Crystal; System; Theory; Remark; EB(Hf 4f7/2) (adsorbate-free surface E_vac = 0, calibrated to one experimental line) [eV]
am-HfO2 with a surface F concentration of 6.7 at./nm²; "surface Hf atom (bonded to 3 O and 3 F, and to As of the adsorbate; 2.7 Å below the adsorbate-free surface's top heavy atom) beside intact adsorbed AsH3, surface coverage 0.84 nm⁻²"; PBEsol ΔSCF on r2SCAN+rVV10 geometries; "its lab check passed, but had no case like this; one small patch, and a learned potential made the glass; the surface is metastable, as it has a lower form; its calibration, in a metal, may not carry over; a bond of the surface opens; less sure for a transition metal in a compound"; 22.13